Simulation summary

- Sn at the (20-21)[1-210] symmetric tilt grain boundary of hcp Ru, substituting for Ru 2.2 Å from the boundary plane, one solute atom per 0.72 nm²: r²SCAN (remark: this method missed its lab check) E_seg relative to a substitutional site in bulk Ru (negative if bound) -0.20 eV
- Ta segregated to the coincidence interface between Ru(0001) and N-terminated TaN(0001) in the WC structure, one solute atom per 1.01 nm², matched at 16:13 surface cells, rotated by 13.9°, TaN strained by 2.2% and 2.2%: RPBE (remark: not checked against measurements; an idealized interface, with no sites tried inside the TaN) solute segregation energy to the lowest-energy site from a substitutional site in bulk Ru (negative if bound) -1.63 eV